* diamond-cubic Ge (space group Fd-3m), C on Ge's site next to S on Ge's site, at the measured lattice, charge 0, C3v symmetry: GGA-PBEsol mean distance from C to 3 Ge neighbours (for the defect's C, 64-site cell, one k-point) 1.947 Å, mean distance from S to 3 Ge neighbours (for the defect's S, 64-site cell, one k-point) 2.408 Å